a-InGaZnO$_{4}$ model prepared by cooling at 270 K/ps, O atom (neighbours Ga at 1.82 Å (which has 3 O), Ga at 1.95 Å (5 O), In at 2.12 Å (5 O); 2.63 Å from the defect) at an O vacancy holding two H (charge 0; as two H on metals; the missing O was bonded to 2 Ga and 1 Zn; nearest metals Zn at 1.8 Å, Ga at 2.0 Å, Ga at 2.2 Å, In at 3.6 Å and Zn at 3.7 Å) by DFT-r2SCAN (remark: not checked against measurements; a learned potential made the glass; includes a lasting rearrangement of the glass; with the core hole its sign may differ) => initial-state O 1s binding-energy shift (relative to its element's mean in the defect-free film) -0.14 eV, initial-state O 1s binding-energy shift (relative to the same atom without the defect) -1.01 eV